Calculated properties

atomic Cl adsorbed on Al/Co-terminated CoAl(110) precovered with 17.6 Co per nm², 0.91 nm² cell by rev-vdW-DF2 => shortest bond from adsorbate Cl to surface Co 2.27 Å